Calculated properties

| compound | case | method | remark | initial-state Ga 2p binding-energy shift caused by the defect (mean over 3 atoms 2.4 Å from the defect's centre) [eV] | initial-state Ga 2p binding-energy shift caused by the defect (one atom 2.5 Å from the defect's centre) [eV] | initial-state N 1s binding-energy shift caused by the defect (mean over 3 atoms 3.2 Å from the defect's centre, the 3rd highest in value of 3 sorts there) [eV] | initial-state N 1s binding-energy shift caused by the defect (mean over 6 atoms 3.2 Å from the defect's centre, the 2nd highest in value of 3 sorts there) [eV] | initial-state N 1s binding-energy shift caused by the defect (mean over 3 atoms 3.2 Å from the defect's centre, the highest in value of 3 sorts there) [eV] | initial-state Ga 2p binding-energy shift caused by the defect (one atom 3.2 Å from the defect's centre) [eV] |
|---|---|---|---|---|---|---|---|---|---|
| fully strained Al0.25Ga0.75N on (0001) GaN | N vacancy (charge +3; 1.6 Å into the GaN from the interface at the Ga face (0001) of GaN; nearest its centre are Ga at 2.4 Å, Ga at 2.4 Å and Ga at 2.4 Å) in a stack | PBEsol on HSE06 geometries | atoms' shifts narrowly missed their lab check; one small model of the interface; the alloy is an ordered stand-in | 1.93 | 1.72 | 1.15 | 1.26 | 1.35 | 1.16 |